First-principles data

At the PBEsol ΔSCF on r²SCAN+rVV10 geometries level, an N atom (in C6H16N2Zr; bonded to 2 C and Zr; one of 2 alike) of the adsorbed product of the step O-H* + O-Zr(NEtMe)3* → (O)2Zr(NEtMe)2* + HNEtMe (earlier: Zr(NEtMe)4 binds at O-H and loses NEtMe as HNEtMe) on amorphous InGaZnO<sub>4</sub> with 6.9 OH groups/nm² (adsorption density 0.86 nm⁻²) (remark: its lab check passed, but had no case like this; one small patch, and a learned potential made the glass; the surface is metastable, as it has a lower form; the product may have lower forms) shows a binding energy E<sub>b</sub> of the nitrogen 1s level with respect to the vacuum level of the surface without adsorbates (calibrated to one measured line) of 402.33 eV.
At the r²SCAN+rVV10 with HSE06 band edges + a hydrogenic model with r²SCAN's band mass level, a calcium atom occupying an arsenic lattice site in monoclinic As<sub>2</sub>Se<sub>3</sub> (arsenic triselenide) in C2/m, #12 (Wyckoff position 4i, 6-fold coordinated by Se, average bond length 2.68 Å) (remark: this method missed its lab check) shows an ε(1−/0) − E<sub>v</sub> of 0.00 eV and an E<sub>c</sub> − ε(1−/0) of 1.06 eV.
According to TASK, interstitial H near the interface of amorphous Al2O3 on β-Ga2O3(-201) (4.3 Å into the β-Ga2O3 from interface 1, bonded to 1 O at charge +1, bonded to 2 Ga at charge -1) (remark: one site in one model; shallow levels aren't counted) has a lowest-formation-energy charge state, E<sub>F</sub> at VBM of β-Ga<sub>2</sub>O<sub>3</sub> of 1 e and a lowest-formation-energy charge state, E<sub>F</sub> at CBM of β-Ga<sub>2</sub>O<sub>3</sub> of -1 e.
At the G0W0@ωB97X-D3(BJ)//ωB97X-D3(BJ) level, gaseous MoBr(CO)3 (name: bromotricarbonylmolybdenum) (remark: not checked against measurements) shows a vertical ionization energy from occupied level 1 (counted from the HOMO, degenerate levels as one) of 8.6 eV, a vertical ionization energy from occupied level 2 (counted from the HOMO, degenerate levels as one) of 8.9 eV, a vertical ionization energy from occupied level 3 (counted from the HOMO, degenerate levels as one) of 8.9 eV, a vertical ionization energy from occupied level 4 (counted from the HOMO, degenerate levels as one) of 9.1 eV, a vertical ionization energy from occupied level 5 (counted from the HOMO, degenerate levels as one) of 9.2 eV and a vertical ionization energy from occupied level 6 (counted from the HOMO, degenerate levels as one) of 10.8 eV.
According to optB86b-vdW on r²SCAN geometries, Zr on Pd's site in Pd2Si in P-62m (the lowest of the inequivalent sites, rich limits set by the pure elements or spontaneous vacancies, ignoring other compounds) (remark: not checked against measurements; the whole cell distorts, so it may depend on the cell's size) has a Zr impurity formation energy in the Pd-rich limit, referenced to bulk Zr of -0.32 eV and a Zr impurity formation energy in the Si-rich limit, referenced to bulk Zr of -1.33 eV.
At the PBE0-D3(BJ)//ωB97X-D3(BJ) level, the gas-phase abstraction Al(CH3)2Cl + Br → Al(CH2)(CH3)Cl + HBr (remark: the same calculation in ωB97M-V missed its lab check on activation energies; the saddle lies below the separated products) shows a ΔH‡(298 K) relative to separated reactants on the doublet surface of 19.1 kJ/mol.
At the LDA level, R-type (parallel) bilayer GaSe sliding from the AbbA BccB state to the AbbA CaaC state (+2% in-plane biaxial strain, sites labeled bottom to top, uppercase for anions and lowercase for cations) (remark: not checked against measurements) shows an energy per unit length of a shear soliton (FK model) of 0.721 eV/nm, a tensile DW energy (FK model) of 1.138 eV/nm and a tensile domain wall thickness in the FK model of 6.11 nm.
According to DD-PBE0 on HSE06 geometries, the aluminum–copper complex (Al<sub>Hf</sub>–Cu<sub>i</sub>) in monoclinic hafnium oxide in P2<sub>1</sub>/c, #14 (charge -1, spin 1/2, about C1 symmetry, nucleus: Hf with 7 O at 2.07 to 2.26 Å and 1 Cu at 2.71 Å, 2.71 Å from the atom with the most spin) (remark: this charge is never the stable one) has an atomic spin population (Voronoi partitioning) of 0.117 electrons.
At the r²SCAN level, the fluorine–hydrogen complex (F<sub>O</sub>–H<sub>i</sub>) in α-quartz germanium dioxide in P3<sub>1</sub>21, #152 (q = 0) (remark: such values missed their lab check) shows an initial-state Ge 2p core-level binding energy shift relative to the pristine crystal for an atom 1.9 Å from the defect center of -0.41 eV, an initial-state Ge 2p core-level binding energy shift relative to the pristine crystal for an atom 2.0 Å from the defect center of 0.25 eV, an initial-state O 1s core-level binding energy shift relative to the pristine crystal for an atom 2.7 Å from the defect center of 0.21 eV, an initial-state ΔE<sub>B</sub>(O 1s) w.r.t. perfect crystal (avg. of 2 atoms at r = 2.8 Å from defect center, lower-valued of 2 site types at this r) of -0.20 eV, an initial-state ΔE<sub>B</sub>(O 1s) w.r.t. perfect crystal (one atom at r = 2.8 Å from defect center, higher-valued of 2 site types at this r) of 0.18 eV and an initial-state O 1s core-level binding energy shift relative to the pristine crystal for an atom 3.0 Å from the defect center of 0.10 eV.
At the PBEsol with a finer k-mesh on r²SCAN+rVV10 geometries level, a shorted metal-ferroelectric-metal structure of Pca2_1 Hf<sub>0.5</sub>Zr<sub>0.5</sub>O<sub>2</sub>(001) with W(110) as top and bottom electrodes (8 cation planes thick, ordered alloy, bcc W strained to fit the film, abrupt single-domain model, polarization counted from cubic fluorite, with 1/2 O removed and 1/2 N added for each outermost cation at its top interface, at the top electrode) (remark: the same calculation in r2SCAN+rVV10 missed its lab check; includes any change in the interface's bonding) shows a ΔΦ<sub>B</sub> for electrons (P away from electrode − P toward electrode) of 0.29 eV.
According to r²SCAN+rVV10, one Pb atom on free-standing monolayer 1H-MoS2 with Nb in place of one Mo (remark: this method missed its lab check) has a depth of the deepest binding site below the free-atom energy (positive if bound) of 2.61 eV, an energy at the penetration transition state, referenced to the free atom of 5.26 eV, a relative energy of the deepest site (zero: Pb atom in its bulk) of 0.50 eV, an E<sub>TS</sub> for penetration vs. bulk Pb of 8.36 eV, a lowest-energy-site energy with respect to an adatom on the pristine monolayer of -1.49 eV and a saddle-point energy for permeation through the sheet, relative to an adatom on the pristine sheet of 6.38 eV.
According to PBE0-D3(BJ)/SMD//B3LYP-D4, the aqueous oxidation of the Si-Si bond of Si(OH)F-Si on an edge of a ten-atom cage cut from silicon and capped with H, as on a (100) face (a cluster model of silicon) by H2O2 with HCl (3 further explicit waters, etchant at 1 mol/L, its parts already together, multistep oxidation) (remark: this method missed its lab check) has a ΔG of the reactant complex vs. separated reactants (25 °C) of 9.3 kJ/mol, a Gibbs free energy of the intermediate (adduct) relative to the separated reactants at 25 °C of 58.7 kJ/mol, a ΔG(isolated reactants → TS2) at 25 °C (Si-O formation, Si-Si and O-O cleavage and 2 H transfers in TS2) of 64.9 kJ/mol and a ΔG(separated reactants → product complex) at 25 °C of -498.1 kJ/mol.